Simulation summary

Q: What does DFT-r2SCAN give for FeTa3N6 (space group Pna2_1, No. 33)?
A: The cell volume per atom is 11.7 Å3/atom.

Task: estimate the DFT-r2SCAN result for SrIr2O5 (space group Cmcm, No. 63).
Answer: total magnetic moment per atom 0.00 μB per atom